DFT results

Mo$_3$S$_7$Cl$_4$ (P2$_1$/c, monoclinic) | r2SCAN+rVV10 | net spin moment: 0.00 μB per atom
La$_4$As$_3$Se (I4/mmm, tetragonal) | r2SCAN+rVV10 | net spin moment: 0.00 μB per atom
LiZn2V3O8 (C2/m) | r2SCAN+rVV10 | net spin moment: 0.00 μB per atom
barium strontium magnesium oxide Ba$_{11}$Sr$_4$MgO$_{16}$ (I4/mmm, tetragonal) | r2SCAN0 | net spin moment: 0.00 μB per atom
HfLaSbO$_6$ (P312, trigonal) | HSE06 | net spin moment: 0.00 μB per atom
InZnAsS (R3m, rhombohedral) | r2SCAN+rVV10 | net spin moment: 0.00 μB per atom
lithium iron iodide Li$_2$FeI$_4$ (P-42m, tetragonal) | r2SCAN+rVV10 | net spin moment: 0.00 μB per atom
Dion–Jacobson layered perovskite Nb$_3$Ba$_2$CsO$_{10}$ | r2SCAN | net spin moment: 0.00 μB per atom
Ag16Si7CS24 (P1) | r2SCANh | net spin moment: 0.00 μB per atom
TaS5 (P21/m) | r2SCAN+rVV10 | net spin moment: 0.00 μB per atom
RuCa$_{16}$Si$_7$O$_{32}$ (P1, triclinic) | r2SCAN | net spin moment: 0.00 μB per atom
bismuth telluride Bi$_3$Te$_4$ (R-3m, rhombohedral) | LDA | net spin moment: 0.00 μB per atom
Ba3CaZr4O12 (I4mm) | r2SCAN+rVV10 | net spin moment: 0.00 μB per atom
NaSbP$_2$S$_6$ (P2$_1$, monoclinic) | r2SCAN+rVV10 | net spin moment: 0.00 μB per atom
ordered Ba$_{0.5}$Sr$_{0.5}$TiO$_3$ (I4mm, tetragonal) | r2SCAN | net spin moment: 0.00 μB per atom
AuF (Fm-3m) | r2SCAN | net spin moment: 0.00 μB per atom